DFT results

At the the Bethe-Salpeter equation for an X-ray absorption spectrum (on r2SCAN's bands) level, monoclinic F11PSi2 in Cm (element: P) shows a BSE absorption cross-section at the first P K-edge peak of 1.276 Mb.